Computed values

At the r2SCAN+rVV10 level, the reaction O-H* + Si2Cl6 → O-Si(SiCl3)Cl2* + HCl (first ligand exchange; SiCl3 = trichlorosilyl) on dried amorphous SiO2, with strained, exposed Si and 1.4 free OH per nm² (1.45 nm² cell) (remark: one patch of a glass that a learned potential made) shows a newly formed Si–O bond distance in the final state of 1.61 Å.